Calculated properties

crystal & symmetry & system & functional & remark & surface energy γ [J/m^2] \\
\hline
ScGaN₂ & P3m1, No. 156 & (112̄0) surface plane, thickness t = 6.7 Å & LDA & doubtful: it includes the strain energy of another functional's geometry & 1.69 \\
As3P & R-3m & (10-11) surface, 5.4 Å film & PBEsol & - & 0.30 \\
hafnium zirconate & Cmmm, No. 65 & (100) surface plane, thickness t = 13.7 Å & CHGNet 0.3.0 (machine-learned potential) & - & 0.82 \\
ZrNi₄As₂ & P4₂/mnm, No. 136 & (001) surface plane, thickness t = 9.3 Å & LDA & doubtful: it includes the strain energy of another functional's geometry & 2.12 \\